r2SCAN gives double perovskite Ba₂LuBiO₆ an energy relative to the R-3 structure of 4.02 meV/atom. LAK gives tristrontium dibismuthide (Sr₃Bi₂) in R3̄c (remark: doubtful: it includes the strain energy of another functional's geometry) an energy relative to the R-3 structure of 70.11 meV/atom.